Simulation summary

Within DFT-LDA, Cu2NBr in C2 (remark: doubtful) is found to have a β of the conventional cell of 90.76 °. Within DFT (PBE), ordered Sn₀.₅Si₀.₅O₂ in C2, no. 5 (remark: doubtful) is found to have a β of the conventional cell of 90.66 °. Within PBE+D3(BJ), CdSCl in P21/m (remark: doubtful) is found to have a β of the conventional cell of 99.87 °. Within DFT (PBE), LaLuS3 in P21/m (remark: doubtful) is found to have a β of the conventional cell of 95.33 °. Li₂SeO₃ in Cc, no. 9 was studied in DFT-LDA (remark: doubtful), where its β of the conventional cell equals 112.4 °.